Computed values

With HSE06@PBE, we obtain for a nanosheet of InS an EA of 4.43 eV.